Q: What does r2SCAN+D3(BJ)-ATM give for C₆H₃I₂NSe₃ (No. 2)?
A: The calculated direct band gap is 0.505 eV.

Task: estimate the r2SCAN+D4 result for C₁₄H₄S₁₂ (No. 2) (uniaxial [010] strain of +2%).
Answer: calculated direct band gap 1.388 eV